First-principles data

At the DFT-LDA level, a neutral scandium-site vacancy (VSc) (site 4 of 5) in yttrium scandium indium nitride YSc₅InN₇ (Cm, #8) (supercell of 28 atoms) (remark: doubtful) shows a total magnetic moment per cell of 0.000 Bohr magnetons and a highest spin magnetic moment among all atomic sites of 0.000 Bohr magnetons.
According to MGGAC, Rh substituting for Mg in zinc-blende MgSe (F-43m) (12.5% Rh) has a total magnetic moment per cell of 3.001 Bohr magnetons and a highest spin magnetic moment among all atomic sites of 2.111 Bohr magnetons.
According to r²SCAN, copper-site palladium (PdCu) in Cu₂CaSiS₄ (I-42m, #121) (1/8 substitution) has a total magnetic moment per cell of 1 Bohr magnetons and a highest spin magnetic moment among all atomic sites of 0.474 Bohr magnetons.
At the r²SCAN level, a neutral Ag-on-Te antisite in Rb2Ag2SeTe (P-6m2) (24-atom cell) (remark: doubtful) shows a total magnetic moment per cell of 0.333 Bohr magnetons and a highest spin magnetic moment among all atomic sites of 0.026 Bohr magnetons.
At the DFT-LDA level, aluminum-site platinum (PtAl) in chalcopyrite silver aluminium sulfide (I-42d, #122) (1/10 substitution) shows a total magnetic moment per cell of 3 Bohr magnetons and a highest spin magnetic moment among all atomic sites of 1.017 Bohr magnetons.
At the GGA-PBEsol level, N substituting for O in SrRuOsO6 (P312) (5.56% N) (remark: doubtful: the moment doesn't fit the electron count, so bands are partly filled on this k-mesh) shows a total magnetic moment per cell of 0.779 Bohr magnetons and a highest spin magnetic moment among all atomic sites of 0.767 Bohr magnetons.
At the HSEsol level, silicon-site gallium (GaSi) (next to 6 Ca and 3 Sr) in strontium calcium silicide SrCaSi (P31m, #157) (1/9 substitution) shows a total magnetic moment per cell of 1 Bohr magnetons and a highest spin magnetic moment among all atomic sites of 0.046 Bohr magnetons.
According to r²SCAN, Re substituting for Ta in Li7TaO6 (R3) (1 in 4) has a total magnetic moment per cell of 2 Bohr magnetons.
At the r²SCAN level, N substituting for O (site 2 of 2) in LaScBi2O6 (R3) (1 in 24) (remark: doubtful: the cell isn't fully relaxed) shows a total magnetic moment per cell of 1 Bohr magnetons and a highest spin magnetic moment among all atomic sites of 0.592 Bohr magnetons.
At the GGA-PBEsol level, zirconium-site gold (AuZr) in reidite (zirconium silicate) (1/8 substitution) shows a total magnetic moment per cell of 1 Bohr magnetons and a highest spin magnetic moment among all atomic sites of 0.370 Bohr magnetons.
At the r²SCAN level, a neutral calcium-site vacancy (VCa) in Ca₆GeO₈ (Fm-3m, #225) (supercell of 30 atoms) shows a total magnetic moment per cell of 2 Bohr magnetons and a highest spin magnetic moment among all atomic sites of 0.377 Bohr magnetons.
According to SCAN+rVV10, neutral antisite indium on the antimony sublattice (InSb) (site 1 of 6) in Ga₄In₃AsSb₆ (Cm, #8) (supercell of 42 atoms) (remark: doubtful: the moment doesn't fit the electron count, so bands are partly filled on this k-mesh) has a total magnetic moment per cell of 0.865 Bohr magnetons and a highest spin magnetic moment among all atomic sites of 0.079 Bohr magnetons.
At the GGA-PBEsol level, a neutral strontium-site vacancy (VSr) (4-fold site) in strontium tantalum oxide Sr₃Ta₂O₈ (R-3m, #166) (supercell of 52 atoms) shows a total magnetic moment per cell of 2 Bohr magnetons.
At the GGA-PBEsol level, selenium-site phosphorus (PSe) (4-fold site) in calcium yttrium selenide CaY₂Se₄ (Imma, #74) (1/32 substitution) shows a total magnetic moment per cell of 1 Bohr magnetons and a highest spin magnetic moment among all atomic sites of 0.442 Bohr magnetons.
According to GGA-PBEsol, phosphorus-site oxygen (OP) in AlGa₃P₂As₂ (Cmm2, #35) (1/8 substitution) has a total magnetic moment per cell of 0.926 Bohr magnetons and a highest spin magnetic moment among all atomic sites of 0.125 Bohr magnetons.
According to rVV10, bismuth-site cadmium (CdBi) (next to 3 Bi) in Bi₃Te₂S (P-3m1, #164) (1/18 substitution) (remark: doubtful: the moment doesn't fit the electron count, so bands are partly filled on this k-mesh) has a total magnetic moment per cell of 0.636 Bohr magnetons and a highest spin magnetic moment among all atomic sites of 0.061 Bohr magnetons.
According to GGA-PBEsol, a neutral cadmium-site vacancy (VCd) (site 1 of 3) in magnesium cadmium mercury telluride MgCd₃Hg₂Te₆ (P3m1, #156) (supercell of 36 atoms) (remark: doubtful) has a total magnetic moment per cell of 0.389 Bohr magnetons and a highest spin magnetic moment among all atomic sites of 0.055 Bohr magnetons.
At the r²SCAN+D3(BJ) level, a neutral bromine-site vacancy (VBr) in TaOCl₂Br (C2/m, #12) (supercell of 30 atoms) shows a total magnetic moment per cell of 1 Bohr magnetons and a highest spin magnetic moment among all atomic sites of 0.200 Bohr magnetons.
At the r²SCAN+rVV10 level, sulfur-site chromium (CrS) in gallium(II) sulfide (R-3m, #166) (Cr doping level: 7.14%) shows a total magnetic moment per cell of 4 Bohr magnetons and a highest spin magnetic moment among all atomic sites of 3.927 Bohr magnetons.
At the DFT-LDA level, gallium-site selenium (SeGa) (site 1 of 2) in hexagonal gallium(III) sulfide (1/12 substitution) (remark: doubtful: the moment doesn't fit the electron count, so bands are partly filled on this k-mesh) shows a total magnetic moment per cell of 0.875 Bohr magnetons and a highest spin magnetic moment among all atomic sites of 0.156 Bohr magnetons.
At the PBEsol+U level, a neutral Ag vacancy (5-fold site) in Ag3MnP2O8 (P-1) (42-atom cell) shows a total magnetic moment per cell of 11 Bohr magnetons and a highest spin magnetic moment among all atomic sites of 3.818 Bohr magnetons.
At the r²SCAN+rVV10 level, a neutral native rubidium interstitial (Rbᵢ) in rubidium magnesium manganese fluoride Rb₂MgMnF₆ (P4/mmm, #123) (supercell of 30 atoms) (remark: not the ground state) shows a total magnetic moment per cell of 14 Bohr magnetons and a highest spin magnetic moment among all atomic sites of 4.369 Bohr magnetons.
According to r²SCAN, oxygen-site phosphorus (PO) in Ca₃BSbO₃ (P6₃/mmc, #194) (1/18 substitution) has a total magnetic moment per cell of 1 Bohr magnetons and a highest spin magnetic moment among all atomic sites of 0.152 Bohr magnetons.
At the MS-PBEl level, Hg3Zn5FeSe9 (P31m) (middle pair) shows a total magnetic moment per cell of 8.011 Bohr magnetons and a highest spin magnetic moment among all atomic sites of 3.416 Bohr magnetons.